Simulation summary

Within r2SCAN+rVV10, a slab model of the orthorhombic Pca21 HfO2 (111) surface (free-standing, 5 cation layers) (polar c axis, 4 O replaced with F (2 F per O) on each face of a 45 Å² surface cell) (remark: not checked against measurements) is found to have a mean bond length of F bound to 1 cation (at the polarization's negative face) of 1.88 Å, a mean Bader charge of F bound to 1 cation (at the polarization's negative face) of -0.65 e, a mean M–(μ_2-F) bond distance on the face with negative bound charge of 2.11 Å, a mean Bader charge on F atoms coordinated to 2 cations on the negatively poled surface of -0.73 e, a mean M–(μ_3-F) bond distance on the face with negative bound charge of 2.24 Å and a mean Bader charge on F atoms coordinated to 3 cations on the negatively poled surface of -0.78 e.